Compound	Symmetry	System	Theory	Remark	Result	lab value
NaNdPt4	F-43m	-	r²SCAN+rVV10	-	atomic volume 18 Å³/atom	-
Re3Ni	P6_3/mmc	-	DFT (r2SCAN)	-	shear elastic modulus 189 GPa; elastic modulus 483 GPa	-
SrIn2S4	Imma	-	DD-RSH-CAM with spin-orbit coupling	-	calculated lowest direct band-to-band transition energy minus band gap in DD-RSH-CAM 0.00 eV	-
CuCdAlTe3	Cm	-	r²SCAN+rVV10	-	shear elastic modulus 21 GPa; elastic modulus 56 GPa	-
rock-salt ZrC	Fm-3m	-	DFT (r2SCAN)	-	bulk modulus 231 GPa	bulk modulus 220 GPa (single crystal, 298 K)
Ag2PdF4	I4/mmm	-	r²SCAN+rVV10	-	formation enthalpy -1.2 eV/atom	-
(011) IrGe surface	Pnma	-	DFT (r2SCAN)	on (011), O next to Ge, H to Ir	energy barrier for H2O dissociation from the molecularly adsorbed state (r²SCAN) 0.51 eV; r²SCAN barrier height Eb for dissociative chemisorption of gaseous H2O 0.10 eV; E_ads(dissociated H2O, adjacent fragments, r2SCAN) -0.90 eV; r2SCAN TS energy for H2O dissociation relative to the gas-phase molecule and clean surface 0.1 eV	-
antifluorite K2O	Fm-3m	-	hybrid DFT (HSE06)	-	net magnetic moment μ 0.0 Bohr magnetons per atom	-
CoGa6Sn2	P-62m	-	DFT (r2SCAN)	-	net magnetic moment μ 0.0 Bohr magnetons per atom	-
TiS2	R-3m	(0001) surface	r²SCAN+rVV10	-	valence band maximum below the vacuum level 6.1 eV	-
Ba15MgHf4Ti12O48	Cm	-	hybrid DFT (HSE06)	-	bandgap calculated with spin–orbit coupling (SOC) 4.14 eV; density 6.47 g/cm3; decomposition energy (negative if stable) 24 meV per atom	-
(110) MnAl2Ge surface	Cmcm	-	DFT (r2SCAN)	-	workfunction 4.6 eV	-
(101) ZrMnGe surface	Pnma	-	DFT (r2SCAN)	on (101), nearest to Mn	E_ads(dissociated H2, adjacent fragments, r2SCAN) -2.16 eV	-
wurtzite CdS	P63mc	-	hybrid DFT (HSE06)	-	calculated energy band gap 2.2 eV	band gap 2.4 eV (295 K)
CoNi3Ge4	P21/m	(012) surface, no spin	RPBE	-	workfunction 4.4 eV	-
(112) Sr3Mg2In9 surface	Immm	-	DFT (r2SCAN)	-	surface formation energy 0.7 J m-2	-